We ran rev-vdW-DF2 on the band of the bend of OH bonded to Si (mixed with the Si-O stretch of OH bonded to Si; motion of the slab's own bonds; the 3rd highest in wavenumber of 3 such; one mode per cell) at the reacting site after the step O-Ru(C5H5)(CO)2* + H2O → O-Ru(OH)(CO)2* + CpH (earlier: RuCpEt(CO)2 binds at O-H and loses Et as C2H6) on Q³ α-cristobalite SiO2(101) surface (4.9 SiOH nm⁻²) (1.6 nm² cell) (remark: not checked against measurements; the product may have lower forms) and found that its IR intensity per cell from the dynamic dipole normal to the surface is 27 km/mol.
When the band of the twist of NH2 bonded to Hf and Si (mixed with the rock of NH2 bonded to Hf and Si; one mode per cell) at the reacting site before the step N-Hf(NH2)(NEtMe)2* + NH3 → N-Hf(NH2)2(NEtMe)* + HNEtMe (earlier: Hf(NEtMe)4 binds at N-H and loses NEtMe as HNEtMe, then NH3 replaces the grafted group's NEtMe with NH2, releasing HNEtMe) on β-Si3N4(0001) with surface densities of 6.0 nm⁻² for NH2 and 6.0 nm⁻² for NH (1.5 nm² cell) is calculated with DFT-PBEsol (remark: not checked against measurements; rough, from few k-points), the infrared band strength per cell, summed over the two in-plane axes is 220 km/mol.